Be12Mn (I4/mmm): theory against experiment

Lattice constant a
- experiment: 7.276 Å (ThMn12 type)
- calculated, PBE: 7.192 Å
- calculated, PBEsol: 7.165 Å

Density
- experiment: 2.403 g/cm³ (X-ray density)
- experiment: 2.4 g/cm³ (298 K)
- calculated, r2SCAN: 2.53 g/cm³
- calculated, PBEsol: 2.568 g/cm³
- calculated, PBE: 2.538 g/cm³
- calculated, r²SCAN+rVV10: 2.54 g/cm³

Lattice constant c
- experiment: 4.256 Å (ThMn12 type)
- calculated, PBE: 4.127 Å
- calculated, PBEsol: 4.109 Å